Simulation summary

the gas-phase dissociative electron attachment e⁻ + PH2(NEt2) → PH2⁻ + NEt2 / B2GP-PLYP-D3(BJ)//ωB97X-D3(BJ) (remark: not checked against measurements) / thermochemical threshold at 0 K 1.60 eV
electron-induced heterolytic cleavage WO(NH2)2 → W(NH2)2⁺ + O⁻ in the gas phase / r²SCAN-D4//ωB97X-D3(BJ) (remark: not checked against measurements) / thermochemical threshold at 0 K 12.99 eV
the gas-phase ion-pair formation e⁻ + SnMe3Ph → SnMe2Ph⁺ + CH3⁻ + e⁻ / r²SCAN-D4//ωB97X-D3(BJ) (remark: not checked against measurements) / thermochemical threshold at 0 K 8.95 eV
gas-phase dissociative ionization e⁻ + FeCp(CO)2 → Fe(CO)2⁺ + Cp + 2 e⁻ / ωB97M-V//ωB97X-D3(BJ) (remark: not checked against measurements) / thermochemical threshold at 0 K 10.11 eV
gas-phase dissociative ionization e⁻ + CH2=C=O → CH2C⁺ + O + 2 e⁻, parent molecule: ketene / PBE0-D3(BJ)//ωB97X-D3(BJ) / thermochemical threshold at 0 K 18.66 eV
gas-phase ion-pair formation e⁻ + SbCl2(OEt) → SbCl2⁻ + OEt⁺ (rearranged) + e⁻ / PBE0-D3(BJ)//ωB97X-D3(BJ) (remark: not checked against measurements; a ground state's spin is unsure) / thermochemical threshold at 0 K 7.54 eV
the gas-phase dissociative ionization e⁻ + GeH2MeCl → GeH2Me + Cl⁺ + 2 e⁻ / r²SCAN-D4//ωB97X-D3(BJ) (remark: not checked against measurements) / thermochemical threshold at 0 K 17.22 eV
reaction MnS2(g) + e⁻ → MnS(g) + S⁻(g) / B2GP-PLYP-D3(BJ)//ωB97X-D3(BJ) (remark: not checked against measurements) / thermochemical threshold at 0 K 0.86 eV
BH(NCO)⁺ formation from gas-phase BH2(NCO) (e⁻ + BH2(NCO) → BH(NCO)⁺ + H + 2e⁻) / r²SCAN-D4//ωB97X-D3(BJ) (remark: not checked against measurements) / thermochemical threshold at 0 K 11.32 eV
the gas-phase dissociative electron attachment e⁻ + InMe2(iPr) → InMe2 + iPr⁻ / ωB97M-V//ωB97X-D3(BJ) (remark: not checked against measurements) / thermochemical threshold at 0 K 2.58 eV
reaction SiCl2(NH2)2(g) + e⁻ → SiCl(NH2)2(g) + Cl⁻(g) / PBE0-D3(BJ)//ωB97X-D3(BJ) (remark: not checked against measurements) / thermochemical threshold at 0 K 1.31 eV
reaction HCOF(g) + e⁻ → FCO(g) + H⁻(g) / PBE0-D3(BJ)//ωB97X-D3(BJ) (remark: not checked against measurements) / thermochemical threshold at 0 K 3.58 eV
the gas-phase dissociative ionization e⁻ + CuCl(thf) → CuCl⁺ + THF + 2 e⁻, thf: tetrahydrofuran / B2GP-PLYP-D3(BJ)//ωB97X-D3(BJ) (remark: not checked against measurements) / thermochemical threshold at 0 K 11.67 eV
gas-phase dissociative ionization e⁻ + Sb(vinyl)3 → Sb(vinyl)2⁺ + C2H3 + 2 e⁻ / CCSD(T)//ωB97X-D3(BJ) (remark: not checked against measurements) / thermochemical threshold at 0 K 9.95 eV
electron-induced heterolytic cleavage FeI2(CO) → FeI(CO)⁺ + I⁻ in the gas phase / B2GP-PLYP-D3(BJ)//ωB97X-D3(BJ) (remark: not checked against measurements) / thermochemical threshold at 0 K 7.38 eV
the gas-phase dissociative electron attachment e⁻ + As(O)H → AsH⁻ + O / r²SCAN-D4//ωB97X-D3(BJ) (remark: not checked against measurements) / thermochemical threshold at 0 K 3.51 eV